a vacuum-separated HfO2 (001) slab containing 6 cation planes and constructed from the non-centrosymmetric orthorhombic structure (space group Pca2_1) (polar axis along c, F⁻ added to the positive face and F substituted for O on the negative face, 2 of each per 26 Å² cell, face polarity as cut) was studied in one-shot HSE06 on r²SCAN+rVV10 orbitals and geometries (remark: not checked against measurements; the film left that phase as it relaxed, and what it became depends on the search), where its area-normalized excess energy ΔE/2A (average of both faces, relative to the crystal and free HF and H2O at 0 K) equals -0.257 J/m² and its total energy referenced to the monoclinic (P21/c) bulk crystal and isolated HF and H2O at T = 0 K equals 1.8 meV per cation. a free-standing (112) slab of tetragonal (P42/nmc) Hf0.5Zr0.5O2 with 8 cation layers (Miller indices referred to a 3.6 × 3.6 × 5.2 Å cell, alternating Hf and Zr planes, 1 O each replaced by 2 F per surface per 37 Å² cell) was studied in one-shot HSE06 on r²SCAN+rVV10 orbitals and geometries (remark: not checked against measurements; the film left that phase as it relaxed, and what it became depends on the search), where its area-normalized excess energy ΔE/2A (average of both faces, relative to the crystal and free HF and H2O at 0 K) equals 0.051 J/m² and its total energy referenced to the monoclinic (P21/c) bulk crystal and isolated HF and H2O at T = 0 K equals 140.4 meV per cation.